Calculated properties

Task: estimate the PBEsol on r²SCAN geometries result for Al on Cu's site in amorphous Cu50Zr50 (mean over sites) (remark: the same calculation in r2SCAN missed its lab check; a learned potential made the glass; some hops end in hardly any well; only 1 site gave a value; sites were chosen for an easy hop of the host's atom).
Answer: vacancy-hop activation energy relative to Cu self-diffusion (migration barrier difference minus binding energy) -0.45 eV

Task: estimate the RPBE on r²SCAN geometries result for amorphous Cu50Zr50 with one Cu atom replaced by Ir (arithmetic mean over sites) (remark: the same calculation in r2SCAN missed its lab check; a learned potential made the glass; sites were chosen for an easy hop of the host's atom).
Answer: vacancy-hop activation energy relative to Cu self-diffusion (migration barrier difference minus binding energy) 0.13 eV